Calculated properties

## NbVP (P31m), neutral Nb vacancy, 27-atom cell
DFT (r2SCAN) results
N(E) within ~0.4 eV of E<sub>F</sub>: 0.755 states/eV per atom

## Sn3Se4 (C2/m), (001) surface, 12.4 Å film
vdW-DF2 results
work function Φ: 5.00 eV